First-principles data

| compound | case | theory | remark | surface-normal component of the infrared intensity per cell [km/mol] |
|---|---|---|---|---|
| clean Si(111)-2×2 with adatoms | band of the symmetric Si-H stretch of SiH2 bonded to two Si (one mode per cell) at the reacting site after the step Si2H6(g) → Si2H5* + H* (at an adatom and the nearest rest atom (bare Si and bare Si)), 1.5 nm² cell | DFT (PBEsol) | not checked against measurements; the product may have lower forms | 2.4 |
| α-cristobalite SiO2(101) with 4.9 single silanols per nm² | band of the torsion of OH bonded to Si (mixed with the bend of OH bonded to Hf; 2 modes per cell) at the reacting site after the step Hf-O-H* + SiCl4 → Hf-O-SiCl3* + HCl (earlier: HfCl4 binds at O-H and loses Cl as HCl, then H2O replaces the grafted group's Cl with OH, releasing HCl (three times)), 1.6 nm² cell | rev-vdW-DF2 | not checked against measurements; the product may have lower forms | 9.7 |